Computed values

Crystal  Method  Remark  Refractive index at 633 nm
a-Si:H (43 at.% H, 1.706 g/cc)  r²SCAN with HSE06's shift  a learned potential made the glass; this method failed a lab check: refractive index  2.919
a-SnZnMgInOx (Sn:Zn:Mg:In = 55:21:17:7)  r²SCAN with HSE06's shift  a learned potential made the glass  2.013